crystal; space group; system; functional; remark; surface energy [J/m2]
(10-10) GdNi5 surface; No. 191; -; r2SCAN meta-GGA; -; 2.03
(411) Al12Mg16Sr surface; No. 217; -; r2SCAN meta-GGA; -; 0.79
(112) RbSnTe2 surface; No. 140; -; r2SCAN meta-GGA; -; 0.12
AgZn2InS4; I-42m; (001) surface; r2SCAN+rVV10; -; 0.77
(110) Cu4Te4Ti surface; No. 215; -; r2SCAN meta-GGA; -; 0.47
Ti2GeSi3; Pmmn; (012) surface; r2SCAN meta-GGA; -; 1.51
(10-11) N2SiTi4 surface; No. 194; -; r2SCAN meta-GGA; -; 2.04
(11-20) Al3Mg2Pd surface; No. 166; -; r2SCAN meta-GGA; -; 0.96
(101) GeS4Sn surface; No. 82; -; r2SCAN meta-GGA; -; 0.47
(021) Ga16MoO48Si15 surface; No. 149; -; r2SCAN meta-GGA; -; 1.14
(001) BrO4Y3 surface; No. 63; -; r2SCAN meta-GGA; -; 0.88
SnBi2Se; R-3m; (10-17) surface; r2SCAN+rVV10; perhaps lowered by a distortion; 0.44
(100) Cd2NZr4 surface; No. 227; -; r2SCAN+rVV10; -; 1.76
(22-1) mercury(I) tungstate surface; No. 15; -; r2SCAN meta-GGA; -; 0.30
(211) Au3Bi4La3 surface; No. 220; -; r2SCAN meta-GGA; -; 0.83
(112) Cu2GeS2Te surface; No. 44; -; r2SCAN+rVV10; may be polar; 0.59
Ca16TiGe15O48; P-1; (110) surface; r2SCAN meta-GGA; -; 1.37
Hf3CN2; Immm; (010) surface; r2SCAN meta-GGA; -; 1.79
(01-12) OZr3 surface; No. 167; -; r2SCAN meta-GGA; -; 1.98
(111) O4Pd3Tl surface; No. 225; -; r2SCAN meta-GGA; may be polar; 1.27
(11-20) InNOZn surface; No. 156; -; r2SCAN+rVV10; -; 1.40
(11-29) Rh9Si5Y4 surface; No. 166; -; r2SCAN meta-GGA; -; 1.81
(21-31) Al5Ba surface; No. 191; -; r2SCAN+rVV10; -; 0.92
(30-31) CaCu3Pd2 surface; No. 191; -; r2SCAN meta-GGA; -; 1.41